Calculated properties

| Compound | Space group | System | Method | Remark | Result |
|---|---|---|---|---|---|
| K2NaAlF6 | Fm-3m | -0.75% biaxial strain in the (111) plane | PBE+D3 | doubtful | mh* (harmonic average over directions) 3.876 m_0 |
| Te₂MoO₉ | Cmmm, #65 | - | DFT-PBE | doubtful: the gap is so narrow that the bands may be inverted | mh* (harmonic average over directions) 1.604 m_0 |
| YGa₂Al₃N₆ | P3m1, #156 | - | DFT-PBEsol | - | mh* (harmonic average over directions) 0.892 m_0 |
| CaCN₂ | R-3m, #166 | (0001) plane strained biaxially by +1% | DFT-PBEsol | - | mh* (harmonic average over directions) 0.830 m_0; strain energy Es 0.958 meV/atom; average in-plane normal stress (+ tensile, − compressive) 1.097 GPa |
| Na₂SO₄-V | - | (001) plane strained biaxially by +3% | DFT (r2SCAN) | doubtful | mh* (harmonic average over directions) 5.865 m_0 |
| Na₂Ca₃Te₄ | P-43m, #215 | - | DFT (LDA) | doubtful | mh* (harmonic average over directions) 8.116 m_0 |
| ScGa₂AlO₆ | R3, #146 | - | BLYP | - | mh* (harmonic average over directions) 2.173 m_0 |
| In₃GaAl₂N₆ | Cm, #8 | (100) plane strained biaxially by -1% | PBE+D3 | - | mh* (harmonic average over directions) 0.340 m_0 |
| GeSi₂N₄ | P2₁/m, #11 | ε_[001] = +0.5%, uniaxial | DFT-PBE | - | mh* (harmonic average over directions) 1.164 m_0; strain energy Es 0.231 meV/atom; σ (uniaxial, tension positive) 1.415 GPa |
| HfWO₅ | Pmn2₁, #31 | - | RPBE | doubtful | mh* (harmonic average over directions) 3.522 m_0 |
| BaPb₂As₂O₈ | P1, #1 | (010) plane strained biaxially by +2% | GLLB-SC | - | mh* (harmonic average over directions) 1.759 m_0 |
| GaAl4N5 | Imm2 | - | DFT-PBEsol | doubtful | mh* (harmonic average over directions) 0.900 m_0 |
| ordered Cd₀.₅Zn₀.₅Te₀.₅Se₀.₅ | R3m, #160 | [1-100]–[0001] shear strain: +2.4% | DFT-PBEsol | - | mh* (harmonic average over directions) 0.161 m_0; strain energy Es 0.800 meV/atom; shear component of the stress tensor 0.388 GPa |
| ordered ZnS₀.₂Te₀.₈ | R3m, #160 | - | DFT-PBEsol | - | mh* (harmonic average over directions) 0.195 m_0 |
| Mg2CdZn2Se5 | Imm2 | - | vdW-DF-C09 | - | mh* (harmonic average over directions) 0.393 m_0 |
| Pb₆S₅Se | P-3m1, #164 | (0001) plane strained biaxially by +4.5% | DFT (r2SCAN) | - | mh* (harmonic average over directions) 0.177 m_0 |